DFT results

| crystal | symmetry | system | theory | volume per atom [A^3/atom] |
|---|---|---|---|---|
| Al5As3Se3 | Pmm2 | - | LDA | 23.3 |
| W₃VCN | Imm2 | (010)-plane biaxial strain: -1.5% | PBEsol | 11.3 |